DFT results

[PBEsol ΔSCF on r2SCAN+rVV10 geometries] pristine Co(0001), surface Co atom (bonded to 9 Co, and to Cl and Sn of the adsorbate; 0.1 Å above the adsorbate-free surface's top heavy atom) beside reacted SnCl4 (split into Sn (on Co) and 4 × Cl (on Co)), areal coverage of 1.19 per square nanometer (remark: its lab check passed, but had no case like this; its calibration, in a metal, may not carry over; other products may be lower; about the mean of a spin-split line): Co 2p3/2 core-level binding energy relative to EF (calibrated against one experimental peak) = 778.13 eV